Simulation summary

compound	symmetry	case	method	frequency below which heat is carried in 100 nm grains (50%) [cm-1]	frequency below which heat is carried in 100 nm grains (90%) [cm-1]
MnAlF5	C2/c	calculated at 300 K	r²SCAN+U	125	470
BiNi2ScO6	R3	calculated at 600 K	r²SCAN+U	72	201
Rb2YBiSe4	P2/m	calculated at 600 K	r²SCAN+rVV10	44	109
Ga2Te3	Imm2	calculated at 300 K	r²SCAN+rVV10	44	78
AlTaO4	I41md	at 300 K	r²SCAN	98	289
Mg(VO)2(PO4)2	C2/m	calculated at 600 K	r²SCAN+U	105	427
SrVO3	P21/m	calculated at 600 K	r²SCAN+U	76	512
ZnBeSe2	Pmn21	calculated at 600 K	r²SCAN	74	154
GdRuO4	C2/c	calculated at 600 K	r²SCAN	79	456
huntite-type LaFe3(BO3)4	-	calculated at 300 K	r²SCAN+U	92	227
SrAgBiSe3	P21/m	calculated at 300 K	r²SCAN+rVV10	30	110
AgSe2O5	C2/c	calculated at 300 K	r²SCAN+rVV10	45	245